DFT results

Ni8RhTe8 (Fm-3m) was studied in r2SCAN meta-GGA, where its D(E_F) with spin-orbit interaction equals 0.89 per eV per atom.
NaAgPuI6 (P312) was studied in r2SCAN+rVV10, where its energy separation to the next valence band of the same spin equals 0.00 eV.